formula & symmetry & theory & remark & energy of formation [eV/atom] \\
\hline
In$_2$BiSbS$_2$ & Cm & HSE06+D3(BJ) & - & -0.42 \\
Cu2CdGeSe2Te2 & Fmm2 & r2SCAN meta-GGA & - & -0.30 \\
ordered In$_{0.8}$Al$_{0.2}$Sb & I$\bar{4}$m2 & r2SCAN meta-GGA & - & -0.24 \\
Ag2CdSnS2Se2 & Fmm2 & r2SCAN meta-GGA & - & -0.43 \\
ordered Hf$_{0.5}$Ti$_{0.5}$Te$_3$ & Pm & DFT-LDA & - & -0.59 \\
ZrMo$_2$CN$_2$ & I4mm & PET-MAD-S 1.6 (machine-learned potential) & - & -0.68 \\
ZrTi2Al4 & I4/mmm & DFT (PBEsol) & - & -0.44 \\
Ta2W2Cu & I4/mmm & vdW-DF2 & - & 0.07 \\
dimanganese nitride & P6$_3$/mmc & DFT (PBEsol) & - & -0.48 \\
Ga2Al2As3Sb & C2 & r2SCAN+D3(BJ) & doubtful: it includes the strain energy of another functional's geometry & -0.42 \\
ZnSnPAs & R3m & MACE-MPA-0 (machine-learned potential) & - & -0.17 \\
MnRh$_4$ & I4/m & rMS-RPBEl & not the ground state & -0.14 \\
TiSi$_6$C$_7$ & R3m & r2SCAN meta-GGA & - & -0.31 \\
PbSi$_4$C$_5$ & I$\bar{4}$ & r2SCAN meta-GGA & - & 0.04 \\
MgAg$_2$SnS$_4$ & I$\bar{4}$2m & vdW-DF & doubtful: it includes the strain energy of another functional's geometry & -0.69 \\
NaLi$_2$BiBr$_6$ & R$\bar{3}$ & DFT (PBEsol) & - & -1.36 \\